Simulation summary

A (001) slab of ordered CaHf<sub>0.75</sub>Ti<sub>0.25</sub>O<sub>3</sub> (I4mm) was studied in r2SCAN+rVV10 (remark: perhaps lowered by a distortion), where its specific surface energy equals 1.4 J/m^2.